crystal  space group  case  theory  remark  result
gallium oxide  C2/m  β-gallia-type structure, axes b < c < a, β = 104°, in biaxial tension in (010), equal strains in the plane, free along its normal  r²SCAN  -  length of the most stretched Ga–O bond at 0% biaxial strain 2.016 Å; length of the most stretched Ga–O bond at 0.8% biaxial strain 2.032 Å; length of the most stretched Ga–O bond at 2% biaxial strain 2.057 Å; length of the most stretched Ga–O bond at 4% biaxial strain 2.108 Å; length of the most stretched Ga–O bond at 6% biaxial strain 2.171 Å
ordered Hf0.5Zr0.5O2  Pc  tungsten replacing hafnium (W_Hf), net spin 2 μB at charge 0 and 3 μB at charge -1  HISS + one-dimensional multiphonon theory with HSE06 coupling  from an extrapolated curve; such values missed their lab check badly, and real capture can be far faster  electron-capture cross section of the 0 charge state at 300 K, direct multiphonon process 3.9e-16 cm²
amino-functionalized (001) facet of monoclinic-phase HfO2, carrying 3.8 NH2 bridges and 3.8 OH bridges per nm²  -  C atom (in C5H7O2; bonded to 3 H and C; one of 2 alike) of reacted acetylacetone (enol) (split into C5H7O2 (on Hf) and H (on N)), coverage 0.95 per nm²  r2SCAN on r2SCAN+rVV10 geometries  the surface is metastable, as it has a lower form; other products may be lower  ground-state Bader charge of C -0.08 e; Bader charge of C with the core hole (hole charge included) -1.16 e; extra electrons in the adsorbate's Bader volumes with the core hole relative to the ground state (overestimate of charge transfer) 0.13; spread of the C 1s initial-state shifts across like atoms (highest minus lowest) 0.15 eV
Mo(CH2CHCH2)2_ads on molybdenum (110)  -  -  r2SCAN+rVV10//rev-vdW-DF2  the same calculation in rev-vdW-DF2 missed its lab check  formation energy relative to Mo(s), CH4(g) and H2(g) 3.42 eV
perovskite phase of SrHfO3  -  (111) film at +2% biaxial strain, space group P21/c  r2SCAN+rVV10  not checked against measurements  proportion of the valence band edge derived from oxygen states 0.94; fractional contribution of hafnium to the conduction band edge 0.82; fractional contribution of strontium to the conduction band edge 0.14
clean Ru(0001) surface  -  tricarbonyl(2,3-dimethylbutadiene)ruthenium adsorbed on a full inhibitor layer of pyridine (bound by pyridine → pyridine*; 2.5 per nm²), less one molecule per cell,, 1.57 nm² cell, gas at 10 Pa  transition-state theory on rev-vdW-DF2//r2SCAN+rVV10  not checked against measurements; with estimated vibrations  log10 of the equilibrium fractional coverage of the molecular (non-dissociated) precursor state at 250 °C, ignoring its reactions 0.0
the gas-phase insertion AlF3 + SiH2 → Al(SiH2F)F2  -  -  transition-state theory with Eckart tunneling on r2SCAN-D4//ωB97X-D3(BJ)  the same calculation in ωB97M-V missed its lab check on rates; in ωB97M-V at 300 °C it's limited by collisions, so only an upper bound; overstated, as the saddle lies below the reactants; may be far slower at low pressure  log10 rate constant (cm3 molecule-1 s-1, 100 °C, high-P limit) -9.3; log10 rate constant (cm3 molecule-1 s-1, 200 °C, high-P limit) -9.3; log10 rate constant (cm3 molecule-1 s-1, 300 °C, high-P limit) -9.2; log10 rate constant (cm3 molecule-1 s-1, 400 °C, high-P limit) -9.2
clean Rh(111) surface  -  Mo atom (in ClMoO2; bonded to 2 O and Cl, and to Rh of the surface) of the adsorbed product of the step MoO2Cl2 → MoO2Cl* + Cl*, coverage 1.01 per nm²  r2SCAN on r2SCAN+rVV10 geometries  the product may have lower forms  ground-state Bader charge of Mo 1.99 e; Bader charge of Mo with the core hole (hole charge included) 1.54 e; extra electrons in the adsorbate's Bader volumes with the core hole relative to the ground state (overestimate of charge transfer) 1.16